Calculated properties

Compound  Symmetry  System  Theory  Remark  Result
SiO2  Fd-3m  +1% biaxial strain parallel to (111)  PET-OMAD-S+D3(BJ) (machine-learned potential)  -  total energy per atom referenced to zero strain 2.896 meV per atom; avg. in-plane stress (+ = tension) 2.702 GPa
ZrSn3S8  R-3m  -3% uniaxial strain along [0001]  PET-OMat-S (machine-learned potential)  -  total energy per atom referenced to zero strain 5.069 meV per atom; uniaxial stress (tension positive) -2.221 GPa
Pb2Nb2O7  Fd-3m  -1.6% biaxial strain parallel to (001)  PET-OMAD-S (machine-learned potential)  -  total energy per atom referenced to zero strain 5.224 meV per atom; avg. in-plane stress (+ = tension) -3.860 GPa
SiC3  R3m  -0.75% biaxial strain parallel to (0001)  PBEsol  -  total energy per atom referenced to zero strain 1.984 meV per atom; avg. in-plane stress (+ = tension) -5.216 GPa
Mg4ZrSnO8  P2/m  +4.5% biaxial strain parallel to (001)  r2SCAN  -  total energy per atom referenced to zero strain 34.49 meV per atom; avg. in-plane stress (+ = tension) 9.599 GPa
In2TeS  Fmmm  uniaxial strain ∥ [001]: +1.6%, transverse dimensions constant  PBEsol  -  total energy per atom referenced to zero strain 0.508 meV per atom; uniaxial stress (tension positive) 0.590 GPa
h-BN  P63/mmc  -2% uniaxial strain along [11-20]  GFN1-xTB (tight binding)  -  total energy per atom referenced to zero strain 9.188 meV per atom; uniaxial stress (tension positive) -16.17 GPa
In2Al5As5Sb2  R3m  +1% biaxial strain parallel to (0001)  PBE  -  total energy per atom referenced to zero strain 1.978 meV per atom; avg. in-plane stress (+ = tension) 1.165 GPa
ferruccite (NaBF4)  -  +2% biaxial strain parallel to (001)  PBE  -  total energy per atom referenced to zero strain 0.448 meV per atom; avg. in-plane stress (+ = tension) 0.884 GPa
Fe2CoNi  P4/mmm  uniaxial [001] strain of +1%  EAM (force field)  doubtful: it relaxed to a cell whose proportions differ from the given one's by over 8%  total energy per atom referenced to zero strain 0.169 meV per atom; uniaxial stress (tension positive) 0.502 GPa
ScAlO3  R3m  uniaxial strain ∥ [11-20]: +2%, transverse dimensions constant  rigid-ion Morse (force field)  -  total energy per atom referenced to zero strain 4.301 meV per atom; uniaxial stress (tension positive) 6.541 GPa
Ga4TeSe2S  P3m1  -2.4% biaxial strain parallel to (0001)  PBE+D3(BJ)  -  total energy per atom referenced to zero strain 10.06 meV per atom; avg. in-plane stress (+ = tension) -2.804 GPa
Cs3Cl2Br  Immm  -3.6% uniaxial strain along [100], other dimensions held  vdW-DF-cx  -  total energy per atom referenced to zero strain 4.196 meV per atom; uniaxial stress (tension positive) -0.879 GPa
Ga3AlO6  R3  uniaxial strain ∥ [11-20]: +3.6%, transverse dimensions constant  PBEsol  -  total energy per atom referenced to zero strain 13.91 meV per atom; uniaxial stress (tension positive) 13.14 GPa
Ag2Al3  P-3m1  -4.5% uniaxial strain along [0001]  EAM (force field)  -  total energy per atom referenced to zero strain 11.99 meV per atom; uniaxial stress (tension positive) -4.639 GPa
Na2HCl  R-3m  +3% biaxial strain parallel to (0001)  LDA  -  total energy per atom referenced to zero strain 4.962 meV per atom; avg. in-plane stress (+ = tension) 1.470 GPa
HfZr2Ti3N6  Cm  +3% biaxial strain in the (001) plane  MACE-MPA-0 (machine-learned potential)  -  total energy per atom referenced to zero strain 28.76 meV per atom; avg. in-plane stress (+ = tension) 13.44 GPa
Ag3Au5  I4/mmm  +2% biaxial strain in the (110) plane  PBE  -  total energy per atom referenced to zero strain 3.495 meV per atom; avg. in-plane stress (+ = tension) 1.400 GPa
beta-BiI  C2/m  +3% uniaxial strain along [100]  PET-OMat-S+D3(BJ) (machine-learned potential)  -  total energy per atom referenced to zero strain 1.377 meV per atom; uniaxial stress (tension positive) 0.370 GPa
Sr2ZrSnO6  I4/m  +1.5% biaxial strain parallel to (001)  rigid-ion Morse (force field)  -  total energy per atom referenced to zero strain 5.527 meV per atom; avg. in-plane stress (+ = tension) 4.195 GPa
SiGe5N8  Pm  uniaxial [001] strain of +1.5%  PET-OMat-S (machine-learned potential)  -  total energy per atom referenced to zero strain 1.915 meV per atom; uniaxial stress (tension positive) 3.354 GPa
Ni4GeSi3  R3  applied [11-20]–[0001] shear of +1.2%  MACE-MPA-0 (machine-learned potential)  -  total energy per atom referenced to zero strain 0.251 meV per atom; shear stress σs 0.578 GPa
K2TaNbO6  R3m  -1.5% biaxial strain parallel to (0001)  PET-OMat-S (machine-learned potential)  -  total energy per atom referenced to zero strain 5.340 meV per atom; avg. in-plane stress (+ = tension) -4.380 GPa
MgCdF4  Cmmm  +1% biaxial strain parallel to (001)  PET-MAD-S 1.6 (machine-learned potential)  -  total energy per atom referenced to zero strain 1.110 meV per atom; avg. in-plane stress (+ = tension) 1.364 GPa